Simulation summary

Task: estimate the DFT-PBEsol result for Ba<sub>2</sub>Pd<sub>2</sub>Si<sub>3</sub>Ge<sub>3</sub> (No. 5).
Answer: ρ<sub>calc</sub> 6.508 g/cm³, average nearest-neighbor distance 2.655 Å, a 6.329 Å, lattice parameter b 10.08 Å, length of lattice vector c 6.315 Å and β (conventional cell) 90.60 degrees

Task: estimate the DFT-PBEsol result for Mo<sub>2</sub>Rh (No. 227).
Answer: ρ<sub>calc</sub> 10.69 g/cm³, average nearest-neighbor distance 2.676 Å, a 7.156 Å and average distance from the Mo site to its 6 nearest neighbors 2.530 Å

Q: What does r2SCAN+D3(BJ) give for GaSeI (No. 11)?
A: The ρ<sub>calc</sub> is 4.714 g/cm³, the average nearest-neighbor distance is 2.477 Å, the a is 5.226 Å, the lattice parameter b is 3.946 Å, the length of lattice vector c is 9.418 Å and the β (conventional cell) is 91.04 degrees.
As measured, GaSeI (phase not stated) has a density of 4.23 g/cm³.

Task: estimate the DFT (r2SCAN) result for La3C2 (P-3m1).
Answer: ρ<sub>calc</sub> 5.646 g/cm³, average nearest-neighbor distance 2.591 Å, a 3.821 Å, length of lattice vector c 10.25 Å and average distance from the La site to its first coordination shell 2.679 Å